Simulation summary

Au2Nb [I4/mmm], tungsten on the niobium site, sublattice concentration 1/9 by vdW-DF2 (remark: doubtful: it includes the strain energy of another functional's geometry) -> substitutional energy 1.3 eV
CdCu2S3SeSn [Cm], bismuth on the tin site, sublattice concentration 1/4 by OFR2 (remark: doubtful: it includes the strain energy of another functional's geometry) -> substitutional energy 1.1 eV
high-temperature hexagonal barium monoaluminate, sulfur on the oxygen site (5-fold site), sublattice concentration 1/24 by r2SCAN -> substitutional energy 3.5 eV
Co3La2Ru [P63/mmc], iridium on the ruthenium site, sublattice concentration 1/6 by AM05 (remark: doubtful: it includes the strain energy of another functional's geometry) -> substitutional energy -1.0 eV
La3NTe3 [C2/m], carbon on the nitrogen site, sublattice concentration 1/4 by r2SCAN+D3(BJ)-ATM -> substitutional energy 3.9 eV
AlGa2In3Sb6 [P-4m2], boron on the gallium site, sublattice concentration 1/4 by r2SCAN -> substitutional energy 2.2 eV
Se10Sn3Ta2 [P-1], indium on the tin site (site 1 of 2), sublattice concentration 1/6 by BEEF-vdW (remark: doubtful: it includes the strain energy of another functional's geometry) -> substitutional energy 0.1 eV
B2BaO7Sb2 [R32], aluminum on the boron site, sublattice concentration 1/6 by HSE06 (remark: doubtful: the cell isn't fully relaxed) -> substitutional energy -1.5 eV
Mg7Sb [P-6m2], Cd substituting for Mg (site 2 of 3), 1 in 42 by rSCAN (remark: doubtful: it includes the strain energy of another functional's geometry) -> substitutional energy -0.3 eV
Mo3S2Te6Ti [P3m1], selenium on the tellurium site (site 1 of 6), sublattice concentration 1/24 by rVV10 -> substitutional energy -0.9 eV
Ga5In3Se7Te [P3m1], mercury on the gallium site (site 3 of 5), sublattice concentration 1/15 by SevenNet-0+D3(BJ) (machine-learned potential) -> substitutional energy 0.8 eV
Nb4W2C5 [C2], N substituting for C (site 4 of 5), 1 in 15 by MACE-MPA-0 (machine-learned potential) -> substitutional energy -0.6 eV
CuRh2O4 [Fd-3m], P substituting for O, 1 in 16 by SevenNet-0 (machine-learned potential) -> substitutional energy 2.4 eV
Nb5AlSn2 [C2/c], Ta substituting for Nb (15-fold site), 1 in 20 by PET-MAD-S 1.6 (machine-learned potential) (remark: doubtful) -> substitutional energy 0.3 eV
double perovskite Ba2O6SbY [Fm-3m], indium on the yttrium site, sublattice concentration 1/4 by PET-OMat-S+D3(BJ) (machine-learned potential) -> substitutional energy 5.5 eV
L12 PtNi3 [Pm-3m], Be substituting for Ni, 1 in 24 by PBEsol -> substitutional energy -0.8 eV
post-perovskite magnesium metasilicate, iridium on the magnesium site, sublattice concentration 1/6 by LAK (remark: doubtful: it includes the strain energy of another functional's geometry) -> substitutional energy 8.4 eV
AgS4ScSn [Imma], selenium on the sulfur site (next to 1 Ag, 1 Sc and 2 Sn), sublattice concentration 1/16 by r2SCAN+SOC (remark: doubtful: it includes the strain energy of another functional's geometry) -> substitutional energy 0.2 eV
monoclinic arsenic(III) selenide, bismuth on the selenium site (site 2 of 3), sublattice concentration 1/24 by PET-OMat-S (machine-learned potential) (remark: doubtful: it includes the strain energy of another functional's geometry) -> substitutional energy 1.1 eV
CaO4Ti2 [Cmcm], yttrium on the calcium site, sublattice concentration 1/6 by r2SCAN+D3(BJ)-ATM+SOC (remark: doubtful: it includes the strain energy of another functional's geometry) -> substitutional energy 0.0 eV
Ruddlesden-Popper Ba2ZrO4 [I4/mmm], Sr substituting for Zr, 1 in 5 by r2SCAN -> substitutional energy 8.5 eV
GeMo4Si2V [C2/c], aluminum on the germanium site, sublattice concentration 1/4 by PBEsol -> substitutional energy -0.2 eV
Ag2GaInSe2Te2 [C2], bismuth on the selenium site, sublattice concentration 1/8 by r2SCAN+rVV10 (remark: doubtful: it includes the strain energy of another functional's geometry) -> substitutional energy 1.8 eV
CdHg2Te5Zn2 [P1], aluminum on the zinc site (site 2 of 2), sublattice concentration 1/6 by HSE06 (remark: doubtful: it includes the strain energy of another functional's geometry) -> substitutional energy 1.1 eV